Calculated properties

Crystal	Symmetry	Case	Method	Calculated bandgap energy [eV]
InSc2Te2Y	P4mm	-	WC	0.00
BrHORb2	P21/m	-	DSH	7.57
Cd2OS	Cm	-	HSE06	1.21
AgO2Pb	P4/mmm	-	PBEsol	0.00
tetragonal O3PbTi	-	+2% biaxial strain in the (110) plane, other dimensions held	HSE06	3.13
AsGa2N4Sb3	R3m	-	PBEsol+D3(BJ)	0.00
CuC2NH2Br	P-1	-	HSE06+D3	2.21
delafossite CuInO2	-	-0.5% uniaxial strain along [0001]	HSE06	1.71